DFT results

According to DFT-PBEsol, SrP (space group P-62m) (remark: without LO-TO splitting) has a highest zone-center phonon frequency of 424 cm-1.

At the DFT-PBEsol level, Cs2TiBr5I (space group I4mm) shows a formation energy of -1.63 eV/atom.

At the rVV10 level, InGeCrF6 (space group P3) (+1.5% uniaxial strain along [11-20]) (remark: without LO-TO splitting) shows a highest zone-center phonon frequency of 533 cm-1.

According to DFT-PBEsol, MgDyAlPb2 (space group P3m1) has a density of states within about 0.2 eV of the Fermi level of 1.597 states/eV per atom, a spin polarisation near the Fermi level of -87.92 % and a largest spin moment on one atom of 4.600 μB.

According to DFT-PBEsol, Cs2TeCl4I2 (space group I4/m) (remark: without LO-TO splitting) has a highest zone-center phonon frequency of 258 cm-1.

At the DFT-HSE06 level, SrCaSc2P2O2 (space group Pm) shows a formation energy of -2.24 eV/atom.

At the DFT-PBEsol level, In2MnHgF6 (space group Fm-3m) (remark: doubtful) shows a mean electron effective mass of 1.12 m_e.

At the DFT-HSE06 level, AuGaTe2 (space group I-42d) shows a theoretical smallest direct gap of 0.263 eV.